| crystal | space group | system | theory | remark | result |
|---|---|---|---|---|---|
| pristine Cu(111) | - | surface Cu atom (bonded to 9 Cu, and to Ge and I of the adsorbate; level with the adsorbate-free surface's top heavy atom) beside reacted GeI4 (split into GeI (on Cu) and 3 × I (on Cu)), at a coverage of 1.14/nm² | r²SCAN ΔSCF on r²SCAN+rVV10 geometries | its lab check passed, but had no case like this; other products may be lower | Cu 2p3/2 binding energy (referenced to the Fermi level, calibrated to one measured line) 932.82 eV; XPS chemical shift of Cu 2p3/2 from the substrate component 0.02 eV; initial-state contribution to the Cu 2p3/2 core-level shift relative to the substrate peak -0.10 eV; relaxation contribution to the Cu 2p3/2 chemical shift with respect to the substrate peak 0.12 eV |
| Cu2O(100) with 5.6 bridging OH per 100 Å² (model for the native oxide on copper) | - | reaction RuCp2 → C10H9Ru* + H* (by C-H scission; RuCp2 = bis(cyclopentadienyl)ruthenium), surface cell area 1.43 nm² | optB88-vdW//r²SCAN+rVV10 | not checked against measurements | ΔEr for forming the adsorbed products from the non-interacting reactants, with the surface annealed -0.80 eV |
| AlAs | - | Be at the Al position (Be(Al)), 1E20 defects/cc, defect charge -1, free-carrier scattering off | r²SCAN + T-matrix and Boltzmann transport | this method missed its lab check on dopants that give free carriers; the defect's scattering is probably a little low | average rate of phonon scattering by defects at 0.5 THz 0.0013 ns⁻¹; average rate of phonon scattering by defects at 1 THz 0.026 ns⁻¹; average rate of phonon scattering by defects at 1.5 THz 0.18 ns⁻¹; average rate of phonon scattering by defects at 2 THz 0.84 ns⁻¹; average rate of phonon scattering by defects at 3 THz 11 ns⁻¹; average rate of phonon scattering by defects at 4 THz 16 ns⁻¹ |
| non-crystalline In-Ga oxide of metal composition In:Ga = 1:2 | - | Ga atom (bonded to 5 O; 2.61 Å from the defect) at an O vacancy (charge +2; the missing O was bonded to 1 In and 2 Ga; nearest metals Ga at 2.1 Å, In at 2.1 Å, Ga at 2.2 Å, Ga at 2.6 Å and Ga at 3.4 Å) | DFT (r2SCAN) | such values missed their lab check; a learned potential made the glass; includes a lasting rearrangement of the glass; the sign means little, as η is near 1 | ⁷¹Ga QCC (C_Q) -6.2 MHz; EFG asymmetry parameter η 0.92 |
| gas-phase reaction WOI3 → WOI2 + I | - | - | r²SCAN+rVV10//PBE0-D3(BJ) | not checked against measurements | enthalpy of reaction at 298 K 254.4 kJ/mol |
| transition state for N diffusion into Si-terminated TaSi2(10-12) | - | 1.0 N atoms per nm², between the lowest-energy surface and subsurface (depth ≤ 2.15 Å) sites | rev-vdW-DF2 | - | height of the nitrogen atom over the uppermost atoms of the pristine surface -1.07 Å; minimum N–Si interatomic distance 1.71 Å; minimum N–Ta interatomic distance 2.04 Å; q_Bader(N) -1.77 e |
| cubic ZrN | - | single-crystalline, (001) top surface, in-plane current with I ⟂ [110], specularity parameter p = 0 at all surfaces | r²SCAN + a Boltzmann size-effect model | not checked against measurements; its bulk resistivity comes from a calculation that missed its lab check; the phonons aren't converged | 295 K resistivity of a 5 nm-thick film 19.2 uOhm cm; 295 K resistivity of a 10 nm-thick film 16.7 uOhm cm; 295 K resistivity of a 20 nm-thick film 15.4 uOhm cm |
| AlN | - | antisite N on the Al sublattice (N(Al)), charge +3, spin 1/2, about Cs symmetry, nucleus: Al with 4 N at 1.88 to 1.90 Å, 4.6 Å from the atom with the most spin, mean of 2 alike | DD-PBE0 on HSE06 geometries | the isotropic part lacks core polarization | ²⁷Al isotropic hyperfine coupling constant 5.54 MHz; ²⁷Al anisotropic hyperfine constant b (A∥ = a + 2b) 1.21 MHz |
| orthorhombic Hf0.5Zr0.5O2(100) on amorphous SiO2 | - | interstitial H (charge +1; 1.4 Å into the amorphous SiO2 from the interface; nearest its centre are H at 0.0 Å, O at 1.0 Å and O at 2.1 Å) in a stack | PBEsol on HSE06 geometries | atoms' shifts narrowly missed their lab check; one small model of the interface; the alloy is an ordered stand-in | initial-state Si 2p BE with the defect minus that without it, for one atom 2.9 Å from the defect center 0.57 eV; initial-state O 1s BE with the defect minus that without it, for one atom 3.0 Å from the defect center 0.66 eV; initial-state Si 2p BE with the defect minus that without it, for one atom 3.0 Å from the defect center 0.48 eV; initial-state Zr 3d BE with the defect minus that without it, for one atom 3.0 Å from the defect center 0.56 eV; initial-state O 1s BE with the defect minus that without it, for one atom 3.1 Å from the defect center 0.56 eV; defect-induced O 1s XPS binding energy shift in the initial-state approximation for the one atom of the lower-valued of 2 types located 3.2 Å from the center of the defect 0.26 eV |
| cyclo[C(CHCH)CCCHCH] adsorbed on Ru(10-15) | - | - | optB88-vdW//rev-vdW-DF2 | the same calculation in rev-vdW-DF2 missed its lab check | E_f (vs. CH4(g), H2(g)) 6.46 eV |
| dissociative ionization of gaseous IrH(CO)4 to IrH(CO)3⁺ + CO + 2e⁻ by electron impact | - | - | r²SCAN-D4//ωB97X-D3(BJ) | not checked against measurements | thermodynamic energy threshold E_thr at 0 K 10.19 eV |
| O vacancy filled by one H in amorphous In-Ga-Zn oxide, In:Ga:Zn atomic ratio 4:2:3 | - | site mean | HISS + transition-state theory with r²SCAN prefactors | a learned potential made the glass; not checked against measurements; in r2SCAN it would probably ionise first at some sites | log₁₀ Γ (Γ in s⁻¹), minimum-barrier hop from metal-bonded H to hydroxyl, charge +1, T = 100 °C -5.0; log₁₀ Γ (Γ in s⁻¹), minimum-barrier hop from metal-bonded H to hydroxyl, charge +1, T = 250 °C 0.2; log₁₀ Γ (Γ in s⁻¹), minimum-barrier hop from metal-bonded H to hydroxyl, charge +1, T = 400 °C 3.2 |
| amorphous In-Ga-Zn-O (In:Ga:Zn = 1:3:2) | - | O atom (bonded to 2 Ga and 1 Zn at 1.81 to 1.97 Å), pristine structure from quench run 7 | r²SCAN with semicore states | such values missed their lab check; a learned potential made the glass | ¹⁷O NMR quadrupolar coupling parameter C_Q 5.74 MHz |
| cubic Al | Fm-3m, No. 225 | substitutional Fe (Al site) at the 1/2⟨110⟩ dislocation of edge character, dislocation with b = 1/2⟨110⟩ lying along ⟨112⟩ in the (111) slip plane, defect–image distance 9.8 Å along the line | DFT (PBEsol) | - | dNN(Fe) in the bulk 2.73 Å; Löwdin atomic charge on Fe (bulk) 0.49 e; Hirshfeld moment on the Fe atom in the bulk crystal 0.70 μ_B |
| amorphous InGaZnO4 cooled from the melt at 3 K/ps | - | O atom (bonded to 2 Ga and 1 Zn; to 3 Ga and 1 Zn without the defect; 3.18 Å from the defect) at an O vacancy (charge +2; the missing O was bonded to 1 In and 2 Ga; nearest metals Ga at 2.2 Å, In at 2.5 Å, Ga at 2.7 Å, Ga at 3.2 Å and In at 3.7 Å) | DFT (r2SCAN) | not checked against measurements; a learned potential made the glass; includes a lasting rearrangement of the glass; without the cell's charged background, about 0.2 eV higher per unit of positive charge; with the core hole its sign may differ | initial-state ΔBE(O 1s) vs. the O mean in the defect-free film 0.49 eV; O 1s binding energy shift in the initial-state approximation, relative to the same atom without the defect -0.07 eV |
| zinc-blende GaAs | F-43m | interstitial Ti, in the lowest form on its migration path | DFT (PBEsol) | the same calculation in r2SCAN missed its lab check | relaxation volume of the defect with charge +2, electron chemical potential at the VBM 14.4 Å3; relaxation volume at charge +2, Fermi level at the bottom of the conduction band 48.7 Å3 |
| amorphous In-Ga-Zn-O (In:Ga:Zn = 1:3:6) | - | O atom (bonded to 3 Zn; 2.93 Å from the defect) at an O vacancy (charge 0; the missing O was bonded to 4 Zn; nearest metals Zn at 1.6 Å, Zn at 1.7 Å, Zn at 1.8 Å, Zn at 1.9 Å and Zn at 2.7 Å) | HSE06 on r²SCAN geometries | such values missed their lab check; a learned potential made the glass; the sign means little, as η is near 1 | ¹⁷O NMR quadrupolar coupling parameter C_Q 4.35 MHz |
| C in place of N at the 180° domain wall on (21-30) in wurtzite AlN | - | an IDB* with a kink every 2½ cells, whose step moves those kinks, at +4% biaxial strain across the polar axis, charge -1, one defect per 83 Å² of wall | r²SCAN on r²SCAN+rVV10 geometries | not checked against measurements | intrinsic domain-wall motion barrier (no defect) for the same wall area 0.678 eV |
| the gas-phase reaction cyclo[CH2CH2CH2CH2CH2CH2] → cyclo[CH2CH2CH2CH2CHCH] + H2 | - | - | ωB97M-V | - | imaginary frequency of the transition state (magnitude) 1927 cm⁻¹; C–H distance in the transition state, breaking bond 1.576 Å; H–H separation in the transition state for the incipient bond 0.973 Å |
| amorphous Si3N4 with surface concentrations [F] = 4.3 nm⁻² and [NH] = 4.3 nm⁻² | - | etch step (*N)2SiF2 + CF4(g) → (*N)SiF3 + *N(CF3) (CF4 breaking the Si-N back bond; once the site has reacted with 1 HF), Si site, starting coordination 2 F (1.58, 1.58 Å) + 2 N (1.72, 1.74 Å), rupture of the 1.72 Å bond, lateral cell area 1.16 nm² | rev-vdW-DF2//r²SCAN+rVV10 | r2SCAN+rVV10 missed its lab check on barriers; its edge-sharing tetrahedra may be unusually reactive; one patch of a glass that a learned potential made; one site of one small amorphous model; the surface is metastable, as it has a lower form | E_act (adsorbed reactants → TS) 3.31 eV; barrier height relative to the separated reactants 3.04 eV; reverse barrier 3.81 eV; ΔE‡_overall (maximum of Ej − Ei with state j after state i) 3.31 eV |
| addition reaction MoO2Cl2 + N2H4 → MoO(NH2NH)(OH)Cl2 in the gas phase | - | - | ωB97M-V//ωB97X-D3(BJ) | - | Eckart tunnelling correction κ for the highest-energy TS at 100 °C 5.9; Eckart tunnelling correction κ for the highest-energy TS at 200 °C 2.7; Eckart tunnelling correction κ for the highest-energy TS at 300 °C 1.9; Eckart tunnelling correction κ for the highest-energy TS at 400 °C 1.6 |
| TiSi2O6 glass | - | reaction Ti-O + H2O → Ti-OH + H-O of one molecule with one Ti-O bond, at a 1.8 Å scissile bond chosen as representative, where the attacked titanium has 5 O ligands and the leaving oxygen binds 1 Si and 1 Ti at 123° to the bond | transition-state theory on r²SCAN+rVV10 | not checked against measurements; a learned potential made the glass; other bonds change too; the search is unsure in glasses with a metal; rough, as the saddle's unstable mode wasn't resolved; the attacked bond doesn't fully break; a higher saddle may lie on the way; no tunnelling or back reaction | log10 per-bond rate (s⁻¹, equilibrated with 1 bar of gas, 400 °C) 1.3; log10 per-bond rate (s⁻¹, equilibrated with 1 bar of gas, 900 °C) 3.2 |
| OH-terminated amorphous SiO2 (4.1 OH nm⁻²) | - | reaction [C4H6O2]H* + RuO4 → [C4H6O2]ORuO2(OH)* at a full inhibitor layer of butanoic acid (bound by nPrCOOH + OH* → C4H7O2* + H2O; 3.4 per nm²), 1.45 nm² periodic slab, gas held at 10 Pa | transition-state theory on HSE06-D3(BJ)//r²SCAN+rVV10 | not checked against measurements; its electronic state is in doubt; one patch of a glass that a learned potential made; the slab has a lower form; with estimated vibrations | Arrhenius activation energy of the reaction from the adsorbed state at 250 °C 0.93 eV; log10 of the surface reaction rate constant relative to the adsorbed state, k in s⁻¹, T = 250 °C 3.4; common logarithm of the rate coefficient for the reverse process (per second) at 250 °C -11.2; log10 of the reaction probability per impingement at T = 250 °C -8.0 |
| third intermediate in the aqueous cleavage of the Si-N bond of SiF3-N(SiH3)2 (a cluster model of silicon nitride) by F⁻ | - | 3 further explicit waters, etchant at 1 mol/L, associative path; at this point: adduct | ωB97M-V/SMD//B3LYP-D4 | - | Si–N(leaving group) Wiberg bond index 0.37; intrinsic atomic orbital partial charge on the central silicon atom 1.95 e; leaving-nitrogen IAO charge -1.11 e; bond order (Wiberg) of the new Si–O linkage 0.58 |
| hexagonal CdS | P6_3mc, No. 186 | Co substituting for Cd at the I2 intrinsic stacking fault on (0001), net charge 0 e | PBEsol on r²SCAN geometries | not checked against measurements | segregation energy at the site closest to the fault plane (negative = bound) -0.025 eV |
| gas-phase reaction IrO3 → IrO2 + O | - | - | PBE0-D3(BJ) | not checked against measurements | enthalpy of reaction at 298 K 415.4 kJ/mol; ΔS_rxn (298 K, 1 bar) 130 J/(mol K) |
| gaseous GeCl(NMe2)2 | - | name: chlorobis(dimethylamido)germanium | r²SCAN-D4//ωB97X-D3(BJ) | not checked against measurements | vertical ionization energy 7.43 eV; adiabatic ionisation energy 6.57 eV; vertical electron affinity 1.45 eV; adiabatic electron affinity 2.29 eV; vertical detachment energy of the anion 2.55 eV |
| TiF3 on the Al-terminated (110) surface of Al3Ti | - | - | detailed balance with unit sticking on optB88-vdW//rev-vdW-DF2 | the same calculation in rev-vdW-DF2 missed its lab check on binding energies | log10 k_des(200 °C) in s⁻¹ -8.2; log10 k_des(300 °C) in s⁻¹ -3.6; log10 k_des(400 °C) in s⁻¹ -0.4 |
| C2H6 adsorbed at the hydroxylated (001) surface of anatase TiO2, with a terminal OH density of 4.7 nm⁻² | - | intact molecule, surface coverage 0.78 nm^-2 | ωB97M-V//r²SCAN+rVV10 | not checked against measurements; the real surface's reconstruction is left out | energy of adsorption, negative when adsorption is favorable -0.28 eV |
| dissociative ionization of gaseous SnH3(OH) to SnH3⁺ + OH + 2e⁻ by electron impact | - | - | B2GP-PLYP-D3(BJ)//ωB97X-D3(BJ) | not checked against measurements | thermodynamic energy threshold E_thr at 0 K 11.40 eV |
| intermediate in the gas-phase ligand-exchange reaction HfF4 + Al(C2H5)3 → Hf(C2H5)F3 + Al(C2H5)2F | - | singlet state, after bond formation but before bond cleavage | ωB97M-V//ωB97X-D3(BJ) | not checked against measurements | relative enthalpy ΔH at 298 K (isolated reactants taken as zero) -106.3 kJ/mol |
| [Al(H2O)6]³⁺ + HO2⁻ ⇌ [Al(HO2)(H2O)5]²⁺ + H2O in water | - | ligand, in any protonation state: peroxide | ωB97M-V/C-PCM//B3LYP-D4 with no outer waters | the same calculation in ωB97M-V/SMD missed its lab check | decadic logarithm of the complexation constant at 25 °C 28.7 |